According to r²SCAN+SOC, Bi2 Eu1 Mn2 [P-3m1, #164] (remark: not the ground state) has a DOS near EF (about ±0.2 eV) of 1.020 states/eV per atom, a maximum spin magnetic moment on a single atom of 6.564 μB and a magnitude of the largest atomic orbital magnetic moment of 0.230 μB.